Pt in Fm-3m, free-standing 0.68 nm thick (111) film, 3 atomic layers, with 7.5 N atoms/nm² adsorbed in an ordered layer on the top face, 300 K, current along [1-21] | PBEsol + non-self-consistent spin-orbit coupling (remark: not checked against measurements) | ballistic conductance per unit width for a Fermi level shift of -0.2 eV 8.73 G₀/nm | ballistic conductance per unit width for a Fermi level shift of -0.1 eV 8.49 G₀/nm | ballistic conductance per unit width for a Fermi level shift of +0.1 eV 8.27 G₀/nm | ballistic conductance per unit width for a Fermi level shift of +0.2 eV 8.13 G₀/nm
CHCHCC(O)CH2CH2CC(a) → CCHCC(O)CH2CH2CC(a) + H(a) on the Ir(100) facet | harmonic transition-state theory on rev-vdW-DF2 (remark: this method missed its lab check on barriers) | log10(kf/s⁻¹) at 200 °C 2.3 | log10(kf/s⁻¹) at 300 °C 4.3 | log10(kf/s⁻¹) at 400 °C 5.7 | log10 of the backward rate constant in site⁻¹ s⁻¹ at 300 °C and unit coverages 6.0
clean Si0.5Ge0.5(100)-p(2×2) with buckled dimers, surface Si atom (bonded to Si and 2 Ge, and to Cl of the adsorbate; 0.5 Å below the adsorbate-free surface's top heavy atom) beside reacted Si2Cl6 (split into Cl5Si2 (on Ge) and Cl (on Si)), surface concentration Γ = 0.82 nm⁻² | r2SCAN ΔSCF on r2SCAN+rVV10 geometries (remark: its lab check passed, but had no case like this; one random arrangement of the alloy; other products may be lower) | Si 2p3/2 binding energy (referenced to the vacuum level of the adsorbate-free surface, calibrated to one measured line) 105.06 eV | Si 2p3/2 binding energy shift relative to the substrate peak 0.85 eV | Si 2p3/2 initial-state shift vs. the substrate line 0.65 eV | Si 2p3/2 final-state shift vs. the substrate line 0.20 eV
Sb-doped Σ7 (21-30)[0001] symmetric tilt grain boundary of hcp Ru, solute coverage of one atom per 0.61 nm² | RPBE (remark: the same calculation in r2SCAN missed its lab check) | E_seg at the most favorable segregation site, relative to a substitutional site in bulk Ru (negative if bound) -1.35 eV
pristine (10-10)-oriented slab of wurtzite-phase ZnO, S atom (in C2H5S; bonded to C, and to Zn of the surface; accepting an H bond from O) of reacted EtSH (split into C2H5S (on Zn) and H (on O)), surface concentration Γ = 0.75 nm⁻² | PBEsol ΔSCF on r2SCAN+rVV10 geometries (remark: not checked against measurements; other products may be lower) | ΔEB(S 2p3/2) relative to S bound to H and C in C₂H₅SH(g) -2.42 eV
Mo3Al in No. 223, freestanding 1.42-nm-thick (100)-oriented thin film, 11-atomic-layer slab, Al/Mo termination on both surfaces, T = 300 K, transport along the higher-conductivity in-plane <100> direction | DFT-r2SCAN (remark: not checked against measurements) | width-normalized ballistic conductance 9.42 G₀/nm | Sharvin conductance per unit area 0.513 ×10¹⁵ S/m² | ballistic conductance per unit area relative to bulk 0.891 | CRTA conductivity divided by the bulk value at identical τ 0.726
a-InGaO (In:Ga = 3:1), O atom (bonded to 3 In; 2.73 Å from the defect) at an O vacancy holding one H (charge -1; as H on metal; the missing O was bonded to 3 In and 1 Ga; nearest metals Ga at 1.7 Å, In at 1.9 Å, In at 2.4 Å, In at 2.5 Å and In at 3.6 Å) | HSE06 on r2SCAN geometries (remark: such values missed their lab check; a learned potential made the glass; it may ionize in a larger cell; metals trap two of the electrons, and in HSE06 such forms are almost never as stable as charge +1) | C_Q(¹⁷O) 4.25 MHz
hydroxylated α-cristobalite SiO2(101) (single silanols, 4.9 OH/nm²), loss peak (mostly the Si-O stretch of O bonded to Hf and Si) in the infrared difference spectrum (after less before, reacting groups only, field normal to the surface, 20 cm-1 line width) of the step Hf-O-H* + Zr(NMe2)4 → Hf-O-Zr(NMe2)3* + HNMe2 (earlier: HfCl4 binds at O-H and loses Cl as HCl, then H2O replaces the grafted group's Cl with OH, releasing HCl (three times)), simulation cell of 1.6 nm² | r2SCAN+rVV10 (remark: not checked against measurements; the product may have lower forms) | decrease in IR intensity per cell (single-line equivalent, matched by peak height) 130 km/mol